Simulation summary

With r2SCAN+rVV10, we obtain for Te$_{I}$ in a sheet of MnCa$_{2}$I$_{6}$ (substituted fraction x = 1/24) (remark: doubtful: it includes the strain energy of another functional's geometry) a substitution energy E$_{sub}$ of 2.25 eV.
Calculations on Bi$_{Ge}$ (site 1 of 2) in CdAg$_{4}$Ge$_{2}$S$_{7}$ (Cc) (substituted fraction x = 1/4) with MACE-MPA-0 (machine-learned potential) yield a substitution energy E$_{sub}$ of 0.79 eV.
Calculations on Na substituting for W in WPt2 (Immm) (1 in 9) with r2SCAN+D3(BJ) yield a substitution energy E$_{sub}$ of 1.33 eV.
With hybrid DFT (HSE06), we obtain for Co$_{Ni}$ in NiZrHf$_{2}$ (P4/mmm) (substituted fraction x = 1/8) a substitution energy E$_{sub}$ of 0.63 eV.
Calculations on Mo substituting for Ta in TaIrSi (Pnma) (1 in 8) with DFT (LDA) (remark: doubtful: it includes the strain energy of another functional's geometry) yield a substitution energy E$_{sub}$ of 0.93 eV.
With DFT-PBEsol, we obtain for As$_{Sn}$ in SnAu$_{2}$U (R$\bar{3}$m) (substituted fraction x = 1/8) a substitution energy E$_{sub}$ of 0.56 eV.
Calculations on Sb$_{As}$ in Sc$_{4}$AsTe$_{3}$ (Cmmm) (substituted fraction x = 1/4) with optPBE-vdW yield a substitution energy E$_{sub}$ of 1.02 eV.
With hybrid DFT (HSE06), we obtain for Zn$_{Al}$ in AlGa$_{3}$P$_{3}$Sb (Amm2) (substituted fraction x = 1/4) a substitution energy E$_{sub}$ of 0.92 eV.
With DFT (LDA), we obtain for Sb$_{S}$ (site 5 of 7) in Sn$_{3}$HfS$_{7}$Se (Cm) (substituted fraction x = 1/14) (remark: doubtful: it includes the strain energy of another functional's geometry) a substitution energy E$_{sub}$ of 1.60 eV.
Calculations on B$_{Si}$ in magnesium metasilicate post-perovskite (substituted fraction x = 1/12) with MACE-MPA-0+D3(BJ) (machine-learned potential) yield a substitution energy E$_{sub}$ of 3.97 eV.
Calculations on Au substituting for Pt in BaTiPt (P4/nmm) (1 in 8) with MS0 (remark: doubtful: it includes the strain energy of another functional's geometry) yield a substitution energy E$_{sub}$ of 0.84 eV.
Calculations on Sn substituting for Bi (site 2 of 2) in Ag2Bi2O2SSe (P4mm) (1 in 8) with r2SCAN+rVV10 (remark: doubtful: it includes the strain energy of another functional's geometry) yield a substitution energy E$_{sub}$ of 0.37 eV.
Calculations on Si$_{C}$ in GaHf$_{4}$GeC$_{2}$ (P$\bar{6}$m2) (substituted fraction x = 1/8) with DFT (r2SCAN) yield a substitution energy E$_{sub}$ of 3.28 eV.
Calculations on S substituting for O (4-fold site) in Zr3SiO8 (I-42m) (1 in 32) with DFT (LDA) (remark: doubtful: it includes the strain energy of another functional's geometry) yield a substitution energy E$_{sub}$ of 4.82 eV.
With hybrid DFT (HSE06), we obtain for Ga$_{Ni}$ in NiAl$_{3}$ (nickel trialuminide) (Pnma) (substituted fraction x = 1/8) a substitution energy E$_{sub}$ of 2.41 eV.
With hybrid DFT (HSE06), we obtain for S substituting for Br (6-fold site) in CsLi2BaBr5 (P4/mmm) (1 in 20) (remark: doubtful: it includes the strain energy of another functional's geometry) a substitution energy E$_{sub}$ of 3.25 eV.
With DFT-PBEsol, we obtain for I$_{Se}$ (site 2 of 5) in Zn$_{3}$Cd$_{3}$Se$_{5}$Te (P3m1) (substituted fraction x = 1/15) a substitution energy E$_{sub}$ of 1.05 eV.
With DFT (r2SCAN), we obtain for Mg$_{Pb}$ in Sc$_{3}$BPb (R$\bar{3}$m) (substituted fraction x = 1/7) a substitution energy E$_{sub}$ of 2.55 eV.
Calculations on Sn$_{Cu}$ in stannite CZGS (I$\bar{4}$2m) (substituted fraction x = 1/10) with DFT (LDA) (remark: doubtful: it includes the strain energy of another functional's geometry) yield a substitution energy E$_{sub}$ of 2.45 eV.
With DFT-PBEsol, we obtain for Au$_{Cd}$ (site 1 of 4) in Zn$_{2}$Cd$_{4}$S$_{5}$Se (P3m1) (substituted fraction x = 1/12) a substitution energy E$_{sub}$ of 1.75 eV.
With DFT-PBEsol, we obtain for Se substituting for S (site 3 of 3) in Cd3S2Te (Fdd2) (1 in 8) a substitution energy E$_{sub}$ of 0.13 eV.
With DFT (LDA), we obtain for Cd substituting for Sc in Sc2InAlN4 (Cmmm) (1 in 8) (remark: doubtful: it includes the strain energy of another functional's geometry) a substitution energy E$_{sub}$ of 6.61 eV.
Calculations on Te substituting for As (site 3 of 3) in Al6P2As3Sb (P3m1) (1 in 12) with PET-OMAD-S (machine-learned potential) yield a substitution energy E$_{sub}$ of 0.35 eV.
With DFT (r2SCAN), we obtain for N substituting for As in rock-salt InAs (Fm-3m) (1 in 16) (remark: doubtful) a substitution energy E$_{sub}$ of 1.34 eV.
With mBEEF, we obtain for Sn$_{Bi}$ in K$_{4}$Na$_{2}$AsBi (P$\bar{6}$m2) (substituted fraction x = 1/4) (remark: doubtful: it includes the strain energy of another functional's geometry) a substitution energy E$_{sub}$ of 1.42 eV.
Calculations on Ba substituting for Mg (6-fold site) in Mg3Nb6O11 (P-3m1) (1 in 6) with hybrid DFT (HSE06) (remark: doubtful: it includes the strain energy of another functional's geometry) yield a substitution energy E$_{sub}$ of 3.16 eV.
With DFT (LDA), we obtain for N$_{C}$ in ZrHfC (P3m1) (substituted fraction x = 1/9) (remark: doubtful: it includes the strain energy of another functional's geometry) a substitution energy E$_{sub}$ of -2.57 eV.
With hybrid DFT (HSE06), we obtain for Te$_{S}$ in In$_{2}$NbTa$_{2}$S$_{6}$ (C2) (substituted fraction x = 1/18) (remark: doubtful: it includes the strain energy of another functional's geometry) a substitution energy E$_{sub}$ of 1.25 eV.
Calculations on Ru$_{Si}$ (site 1 of 3) in β′-Mg$_{9}$Si$_{5}$ (substituted fraction x = 1/10) with DFT-PBEsol yield a substitution energy E$_{sub}$ of 1.88 eV.
Calculations on Re$_{Mo}$ (next to 2 V and 6 W) in Mo$_{6}$W$_{5}$V (Immm) (substituted fraction x = 1/12) with DFT-PBEsol (remark: doubtful: it relaxed to a cell whose proportions differ from the given one's by over 8%) yield a substitution energy E$_{sub}$ of -0.10 eV.
Calculations on Cu$_{Ge}$ in chalcopyrite cadmium germanium arsenide (substituted fraction x = 1/8) with MS1 (remark: doubtful: it includes the strain energy of another functional's geometry) yield a substitution energy E$_{sub}$ of 1.55 eV.
Calculations on Si$_{Al}$ in AlInScN$_{3}$ (P2/m) (substituted fraction x = 1/4) with r2SCAN+rVV10+SOC (remark: doubtful: it includes the strain energy of another functional's geometry) yield a substitution energy E$_{sub}$ of 2.31 eV.